formula & space group & system & functional & remark & result \\
\hline
PH$_2$(NiPr$_2$) → PH(NiPr$_2$) + H (gas phase) & - & - & ωB97M-V//ωB97X-D3(BJ) & not checked against measurements & bond dissociation energy (BDE) at 0 K 3.09 eV \\
the reaction Al(acac)(CH3)* → Al(CH3)* + acac* on Al-terminated Ni2Al3(10-11) & - & acac: acetylacetonate & harmonic transition-state theory on rev-vdW-DF2 & this method missed its lab check on barriers; the barrier may be too low, as DFT didn't follow the whole path; DFT didn't follow the whole path & log10 of the forward rate coefficient in s⁻¹ at 200 °C 3.1; log10 of the forward rate coefficient in s⁻¹ at 300 °C 4.9; log10 of the forward rate coefficient in s⁻¹ at 400 °C 6.3; log10 of the backward rate constant in site⁻¹ s⁻¹ at 300 °C and unit coverages 6.3 \\
α-cristobalite SiO$_2$(101) at a hydroxyl coverage of 4.9 nm⁻² (one OH per silanol Si) & - & reaction Si-O-H* + AlMe3 → Si-O-AlMe2* + CH4 (next cycle's ligand exchange; following O-H* + SiCl4 → O-SiCl3* + HCl and then O-SiCl3* + H2O → O-SiCl2(OH)* + HCl and then O-SiCl2(OH)* + H2O → O-SiCl(OH)2* + HCl and then O-SiCl(OH)2* + H2O → O-Si(OH)3* + HCl; the grafted Si is bonded to one O of the surface), 1.63 nm² surface cell & HSE06-D3(BJ)//r²SCAN+rVV10 & r2SCAN+rVV10 missed its lab check on barriers & E$_{act}$ (adsorbed reactants → TS) 0.52 eV; relative energy of the TS (separated reactants = 0) -0.66 eV; reverse activation energy relative to the adsorbed products 1.58 eV \\
Ga-Zn-O in the amorphous phase (Ga:Zn at. ratio 5:1) & - & O atom (bonded to 3 Ga and 1 Zn at 1.89 to 2.27 Å), melt-quench model no. 7, without defects & LAK on r²SCAN geometries & such values missed their lab check; a learned potential made the glass & ¹⁷O quadrupole coupling constant (C_Q) 4.10 MHz \\
amorphous oxide with a metal composition of In:Ga:Zn = 1:3:2 & - & O atom (neighbours Ga at 1.82 Å (which has 4 O), Zn at 2.04 Å (4 O), In at 2.07 Å (5 O)), defect-free quenched configuration #7, spectral broadening 1 eV, measured ZnO peak used as the energy calibration standard & LAK with a full core hole on r²SCAN geometries & such values missed their lab check; a learned potential made the glass & oxygen K-edge XAS onset (0.25 Mb cross-section threshold) 531.60 eV; centroid energy of the O K-edge absorption spectrum between 528 and 548 eV 538.56 eV; energy of the 1st of 4 peaks in the oxygen K-edge X-ray absorption spectrum 533.0 eV; E$_{peak}$ (O K-edge XAS, 2nd of 4 peaks) 537.0 eV; hν at O K-edge XAS peak 3 of 4 539.6 eV; oxygen K-edge absorption peak energy (4th of 4 peaks) 546.1 eV \\
2H-MoSe2 & P63/mmc & Mn on Mo's site & HSE & less sure for a partly filled d or f shell; a charge may not be stable; this method missed its lab check & transition level ε(−/3−) measured from the VBM 1.15 eV; transition level ε(−/3−) measured down from the CBM 0.26 eV \\
cyclo[CH2CH2CH2CH2CH2] adsorbed on Mo/Si-terminated tetragonal MoSi2(110) & - & - & rev-vdW-DF2 & - & minimum adsorbate–surface H–Mo distance 2.09 angstrom; maximum C-C bond length within the adsorbate 1.55 angstrom \\
corundum (Al$_2$O$_3$) & - & substitutional Ni impurity at the Al site, charge -1, spin 1, about C3 symmetry, nucleus: Al with 6 O at 1.86 to 1.98 Å, 3.49 Å from the atom with the most spin, mean of 3 alike & DD-PBE0 on HSE06 geometries & the isotropic part lacks core polarization & a$_{iso}$(²⁷Al) 0.18 MHz; b(²⁷Al) = (A$_∥$ − A$_{iso}$)/2 0.47 MHz \\
ZnInGaO$_4$ & R3m & substitutional Pb impurity at the In site, ordered approximant, net defect charge +1 e, 1×10²⁶ defects/m³, e-ph scattering omitted & r²SCAN + T-matrix and Boltzmann transport & this method missed its lab check on dopants that give free carriers; the defect's scattering is probably a little low; the real, disordered material conducts heat much less well & 300 K lattice thermal conductivity k$_{⊥c}$ 23.8 W/(m·K); κ$_L$ ∥ c at 300 K 15.6 W/(m·K) \\
TiSi$_2$ & Cmcm & Cr solute, chemical potentials bounded by the elemental phases or spontaneous vacancy formation, competing compounds not considered & PBEsol on r²SCAN geometries & not checked against measurements & activation energy for interstitial diffusion at equilibrium under Ti-rich conditions, referenced to the most stable site 4.85 eV; activation energy for interstitial diffusion at equilibrium under Si-rich conditions, referenced to the most stable site 5.31 eV \\
diamond cubic Si & Fd$\bar{3}$m & complex formed by a substitutional Ga impurity and a substitutional Pt impurity, charge 0, spin 1/2, about Cs symmetry, nucleus: Ga with 3 Si at 2.39 to 2.41 Å and 1 Pt at 2.50 Å, part of the defect, 2.5 Å from the atom with the most spin & HSE & the isotropic part lacks core polarization & smallest-magnitude principal value of the ⁶⁹Ga hyperfine tensor -36.1 MHz; middle principal value of A(⁶⁹Ga) by magnitude -43.9 MHz; ⁶⁹Ga A-tensor eigenvalue of largest magnitude -48.4 MHz \\
aqueous conversion of [Fe(C6H19N4)(OH)(H2O)2]³⁺ (distorted octahedral, sextet, ligand bound by 3 amine N, protonated at amine N) to [Fe(C6H19N4)(OH)(H2O)2]³⁺ (octahedral, doublet, ligand bound by 3 amine N, protonated at amine N) & - & ligand, in any protonation state: triethylenetetramine & PBE0-D3(BJ)/SMD//B3LYP-D4 with no outer waters & not checked against measurements & standard Gibbs free energy change at 25 °C 64.4 kJ/mol \\
Ni(CH3NC(CH3)NCH2)(Me-amd) adsorbed on Ni(111) & - & Me-amd: N,N'-dimethylacetamidinate & RPBE//rev-vdW-DF2 & the same calculation in rev-vdW-DF2 missed its lab check & E$_f$ (vs. Ni(s), CH$_4$(g), NH$_3$(g), H$_2$(g)) 12.71 eV \\
GaN & P6$_3$mc & iron on the gallium site at the undissociated basal-plane screw dislocation, Burgers vector 1/3⟨11-20⟩, line along ⟨11-20⟩, core structure: shuffle set, in the middle of a six-membered ring, one defect per 12.7 Å of line & HSE06 on r²SCAN geometries & the same calculation in r2SCAN missed its lab check in Si & dislocation binding energy for a Fermi level 0.16 eV above the valence band maximum, positive if attractive 0.65 eV; dislocation binding energy for a Fermi level 2.98 eV above the valence band maximum, positive if attractive 1.00 eV \\
amorphous oxide with a metal composition of In:Ga:Zn = 5:1:3 & - & O atom (bonded to 2 In and 1 Zn; to 2 In and 2 Zn without the defect; 2.73 Å from the defect) at an O vacancy holding one H (charge -1; as H on metal; the missing O was bonded to 1 In, 1 Ga and 1 Zn; nearest metals Zn at 1.5 Å, In at 2.1 Å, Ga at 2.5 Å, Zn at 3.3 Å and Zn at 3.4 Å) & HSE06 on r²SCAN geometries & such values missed their lab check; a learned potential made the glass; it may ionize in a larger cell; metals trap two of the electrons, and in HSE06 such forms are almost never as stable as charge +1 & ¹⁷O quadrupole coupling constant (C_Q) 6.09 MHz \\
zirconium on the boron site in freestanding monolayer h-BN & - & - & HSE & depends on the cell's size; a lower bound, as the guest's own compounds aren't counted; not checked against measurements & neutral-state formation energy at B-rich chemical potentials, with hexagonal close-packed zirconium as the Zr source 4.16 eV; neutral-state formation energy at N-rich chemical potentials, with hexagonal close-packed zirconium as the Zr source 1.49 eV \\